AlBN2 (Pm, #6), +2.4% biaxial strain in the (001) plane by DFT-LDA => volume per atom 9 Å³/atom